| crystal | theory | shortest N-Mo distance (adsorbate N, surface Mo) [Å] | length of the N–H bond in the adsorbed state [Å] | N–N bond length in the adsorbate [Å] |
|---|---|---|---|---|
| NHNH on Mo(110) | rev-vdW-DF2 | 2.11 | 1.03 | 1.47 |